formula; space group; system; functional; remark; theoretical energy band gap [eV]
hexagonal Zn3Ni2Sr; P6/mmm, hexagonal; -; HISS; -; 0.00
AlBN2; Pm; -0.75% biaxial strain in the (100) plane; HSEsol; -; 2.57
rhombohedral ZrSi5C6; R3, rhombohedral; at the lattice parameters of TiSi5C6; HSE06; -; 1.88
triclinic Cu2BaGeS3Se; P1, triclinic; +2% biaxial (100) strain at constant perpendicular cell length; r2SCAN0; -; 2.93
trigonal Zn2BeTe3; P3m1, trigonal; under 1 GPa; HSEsol; -; 2.60
cubic AgICl6; Fm-3m, cubic; -; HSE06; -; 0.59
Zr2NbMoC3; R3m; on the lattice of Ta2NbMoC3; r²SCAN; -; 0.00
hexagonal FeInO3; P63/mmc, hexagonal; under 3 GPa; WC; not the ground state; 0.00